| Crystal | Case | Method | Remark | Result |
|---|---|---|---|---|
| hydroxylated m-ZrO₂(1̄11) at a bridging OH coverage of 4.5 nm⁻² | Cl atom (bonded to Al) of intact adsorbed AlCl3, surface coverage 0.75 nm⁻² | PBEsol ΔSCF on r²SCAN+rVV10 geometries | not checked against measurements; a bond of the surface opens | Cl 2p3/2 binding energy shift relative to Cl bonded to Al in gas-phase AlCl₃ -3.70 eV |
| OH-terminated amorphous HfO₂ (6.7 OH nm⁻²) | Cl atom (bonded to Al, and to Hf of the surface) of intact adsorbed AlMeCl2, surface coverage 0.84 nm⁻² | HSE06 ΔSCF on r²SCAN+rVV10 geometries | not checked against measurements; one small patch, and a learned potential made the glass; partly dissociated, with a bond stretched by over 18% | core-level Cl 2p3/2 binding-energy shift (relative to Cl bonded to Al in gaseous AlMeCl2) -3.37 eV |
| bare (100) face of TiN | Cl atom (bonded to Ti of the surface) of the adsorbed product of the step TaCl5 → TaCl4* + Cl*, surface coverage 0.86 nm⁻² | RPBE ΔSCF on r²SCAN+rVV10 geometries | not checked against measurements; the product may have lower forms | ΔEB(Cl 2p3/2) + Φ(adsorbate-free surface), relative to the average over 5 Cl bonded to Ta in gaseous TaCl₅ -5.33 eV |
| (101) facet of SiO₂ in the α-cristobalite phase capped with 4.9 OCH₃ per nm² | Cl atom (in BCl2; bonded to B; one of 2 alike) of reacted BCl3 (split into BCl2 (on O) and CH3Cl (with CH3 from the slab, with no bond to the surface)), surface coverage 0.61 nm⁻² | r²SCAN ΔSCF on r²SCAN+rVV10 geometries | not checked against measurements; other products may be lower | Cl 2p3/2 binding energy shift relative to Cl bonded to B in gas-phase BCl₃ -2.08 eV; initial-state contribution to the chlorine 2p3/2 chemical shift from chlorine bonded to boron in BCl₃ vapour -1.27 eV; electronic relaxation part of the chlorine 2p3/2 XPS shift, referenced to Cl attached to B in BCl₃ vapour -0.81 eV |
| clean α-Al₂O₃(0001) surface | Cl atom (bonded to W; Cl-W 2.29 Å) of intact adsorbed WOCl4, surface coverage 0.73 nm⁻² | HSE06 ΔSCF on r²SCAN+rVV10 geometries | not checked against measurements; partly dissociated, with a bond stretched by over 18%; at best metastable, as a reacted form is lower; a bond of the surface opens; less sure, as electrons probably drifted into a level that the hole pulls down | Cl 2p3/2 binding energy shift relative to Cl bonded to W in gas-phase WOCl₄ -1.47 eV |